Computed values

- P4mm KNbO3(001) ferroelectric capacitor with NiO2-terminated LaNiO3(001) top and bottom electrodes in short circuit, 17 cation planes thick, ending in KO, cubic perovskite LaNiO3 strained to fit the film, abrupt single-domain model, at the interface that the polarization points toward: r2SCAN+rVV10 (remark: not checked against measurements) areal number density of film K to electrode Ni contacts 25.4 per nm², shortest K(film)–Ni(electrode) distance 3.31 angstrom, average K–Ni contact length (K in the film, Ni in the electrode) 3.31 angstrom, areal number density of film K to electrode La contacts 6.3 per nm², shortest K(film)–La(electrode) distance 3.56 angstrom, average K–La contact length (K in the film, La in the electrode) 3.56 angstrom